- rhombohedral LiRuCl6 (#148): DFT-HSE06 (remark: not the ground state; without LO-TO splitting) highest optical phonon frequency at Γ 359 cm⁻¹
- orthorhombic ZnGaNO (#29): DD-PBE0 theoretical smallest direct gap 3.013 eV